Simulation summary

compound, space group, case, method, result
WPt4Ag3 intermetallic, I4/mmm, -, GGA-PBEsol, heat of formation 0.0 eV per atom
Ir2AgCu3Al2 intermetallic, R3m, -2% biaxial strain parallel to (0001), r²SCAN, lattice strain Δd/d0 of the (0001) planes 1.424 %
Ni4BGe, P4/mmm, -, GGA-PBEsol, lowest optical phonon frequency at Γ (imaginary shown as negative) 132.3 1/cm
InB3N2P2, Pmm2, -3% biaxial strain in the (010) plane, r2SCAN+rVV10, atomic volume 13 Å³ per atom
CuSn2 intermetallic, Fm-3m, -, GGA-PBEsol, modulus of rigidity (Hill average) 12.47 GPa; Young's modulus E in the Hill approximation 35.40 GPa; elastic tensor component C11 116.1 GPa; elastic tensor component C12 52.30 GPa; elastic tensor component C44 5.84 GPa; νH 0.420
ordered HgS0.25Se0.75, Pmm2, -, HSE, computed Eg 0.0 eV
Mo4Ru6CoNi, Cm, -1.5% uniaxial strain along [001], HISS, mean density of states in a window of roughly ±0.4 eV centred on EF 0.676 states/eV per atom
AlIn4P4Sb, Imm2, -, DFT-LDA, atomic volume 26 Å³ per atom
MgSc2Ir intermetallic, P4/mmm, -, HSEsol, mean density of states in a window of roughly ±0.2 eV centred on EF 0.345 states/eV per atom; average Fermi velocity 6.756 10⁵ m/s
CdAg3KC6N6, P312, "+1.5% equibiaxial strain in (0001), other strain components zero", PBE0, computed Eg 4.4 eV
La5Ag4Cd intermetallic, P4/mmm, "+2% equibiaxial strain in (001), other strain components zero", MACE-MPA-0 (machine-learned potential), strain energy 6.984 meV/atom; mean in-plane stress σ∥ (positive = tensile) 1.898 GPa
cadmium tin zinc selenide (Cd2Sn2ZnSe5), R3m, P = 4.5 GPa, r²SCAN, unit cell dimension a 3.973 Å; lattice constant c 49.01 Å; density ρ 6.860 g cm⁻³; avg. NN distance rNN 2.789 Å; shortest Se nearest-neighbour distance 2.664 Å; first-shell Se bond distance (max.) 2.914 Å